Simulation summary

Sn_4 cluster on the bare (0001) surface of θ-TaN with Ta as the outermost layer, lowest form found, unreacted with the surface by DFT (PBEsol) (remark: the same calculation in r2SCAN+rVV10 missed its lab check; a larger cell may hold a lower, longer shape; the program warned about an electronic state) -> energy required to detach a single atom from the cluster onto the bare surface as an isolated adatom 0.16 eV, mean adsorption energy per atom relative to free atoms (positive = exothermic) 5.00 eV
5-atom cobalt cluster supported on bare β-Si3N4(0001), lowest form found, unreacted with the surface by r²SCAN+rVV10 (remark: this method missed its lab check; an atom lies within the surface; the surface is metastable, as it has a lower form) -> energy required to detach a single atom from the cluster onto the bare surface as an isolated adatom -0.61 eV